Calculated properties

According to PBE0, TiLa2MgO6 in R-3 has a calculated E_gap of 5.79 eV.
According to evGW0@PBEsol, Zn2SrCs2SeS3 in Cm has a calculated E_gap of 3.67 eV.
At the HSE06 hybrid DFT level, Ca2LaNbO6 in R3 shows a calculated E_gap of 5.29 eV.
At the HSE06 hybrid DFT level, GaAg2Sc in P4/mmm shows a calculated E_gap of 0.00 eV.
At the r2SCANh level, AuScGe in F-43m (+1.6% [111] uniaxial strain) shows a calculated E_gap of 0.63 eV.
At the GW (G0W0@PBEsol) level, CN2OS2 in P212121 (at 1 GPa) shows a calculated E_gap of 4.27 eV.
At the RS-DDH level, Bi2RbCsS4 in C2 shows a calculated E_gap of 3.18 eV.
According to HSE06 hybrid DFT, ordered Ga0.5Al0.5N in P4/mmm (pressure: 6 GPa) has a calculated E_gap of 2.75 eV.
According to evGW@r2SCAN, PbHgS2 in Pmc21 has a calculated E_gap of 1.82 eV.
According to HSE06 hybrid DFT, Co4MnY in F-43m has a calculated E_gap of 0.00 eV.
At the HSE06 hybrid DFT level, V2ZrBaO8 in P-3m1 shows a calculated E_gap of 4.62 eV.
According to RS-DDH, ordered In0.5Ga0.5Se in P3m1 (shear strain of +3% between the [11-20] and [0001] directions) has a calculated E_gap of 1.41 eV.
According to HSE06 hybrid DFT, Eu2Ag6AlGa3 in P-6m2 has a calculated E_gap of 0.00 eV.
At the GGA-PBEsol level, MgZnCs2I2Br4 in I4/mmm shows a calculated E_gap of 0.94 eV.
According to r2SCAN+rVV10+SOC, Ga2FeSi in P6_3/mmc (-3.6% (0001) biaxial strain) has a calculated E_gap of 0.00 eV.
At the HSE06 hybrid DFT level, AgCsC2 in P4_2/mmc shows a calculated E_gap of 3.46 eV.
According to B3PW91, LuCsSe2 in P6_3/mmc has a calculated E_gap of 3.12 eV.
According to HSE06 hybrid DFT, TlSbF4 in C2 (+1% biaxial strain in the (001) plane) has a calculated E_gap of 5.45 eV.
At the PBEsol0 level, In2Al2PBi3 in P-4m2 (remark: doubtful: the run may have ended in a false, metastable or unconverged electronic or spin state) shows a calculated E_gap of 0.00 eV.
According to HSE06+D3(BJ), AlTlSSe in Pm has a calculated E_gap of 0.83 eV.
According to r2SCAN50, Rb4KH5 in R-3m has a calculated E_gap of 6.46 eV.
Experiment gives SnS2 (P-3m1) a band gap of 2.1 eV (n-type). According to r2SCAN+D3(BJ), 2H-SnS2 in P-3m1 (+1.6% biaxial strain in the (10-10) plane) has a calculated E_gap of 1.67 eV.
At the HSE06 hybrid DFT level, Al4Cu2Ag in Cmmm shows a calculated E_gap of 0.00 eV.
According to optPBE-vdW, Pb5SrTe6 in C2/m has a calculated E_gap of 1.18 eV.
As measured, unstrained Cu2GeSe3 (Imm2) has a band gap of 0.78 eV (direct). According to r2SCAN+SOC, orthorhombic Cu2GeSe3 in Imm2 (+1% biaxial strain in the (010) plane, other dimensions held) has a calculated E_gap of 0.00 eV.
According to SCAN, TaRuPtNi in Pmmm has a calculated E_gap of 0.00 eV.
At the HSE06 hybrid DFT level, Sn2Ir2Al in P-3m1 shows a calculated E_gap of 0.00 eV.
As measured, unstrained AgGaSe2 (chalcopyrite, I-42d) has a band gap of 1.8 eV (298 K, direct). At the evGW0@r2SCAN level, AgGaSe2 in P-4m2 (+2.4% uniaxial strain along [110], other dimensions held) shows a calculated E_gap of 0.77 eV.
In experiments on unstrained Sn (α, Fd-3m), the band gap is 0.0 eV (0 K). According to PBEsol+D3(BJ), α-tin in Fd-3m (+4.5% (001) biaxial strain) has a calculated E_gap of 0.00 eV.
At the evGW0@r2SCAN level, Mg2Sn2S3Se in Pmm2 shows a calculated E_gap of 1.04 eV.
At the AM05 level, InGaAl2Sb3As in Cm shows a calculated E_gap of 0.00 eV.
At the DD-r2SCANH level, delafossite CuLaO2 in R-3m (-1.2% (0001) biaxial strain) shows a calculated E_gap of 4.64 eV.